Calculated properties

* aluminium nitride, Zr_Al-Zr_Al associate, charge -1, spin 1/2, about Cs symmetry, nucleus: Al with 4 N at 1.83 to 1.90 Å, 3.25 Å from the atom with the most spin, mean of 2 alike: DD-PBE0 on HSE06 geometries (remark: the isotropic part lacks core polarization) isotropic hyperfine parameter a for ²⁷Al 19.3 MHz, ²⁷Al dipolar hyperfine coupling b (A∥ = a_iso + 2b) 1.17 MHz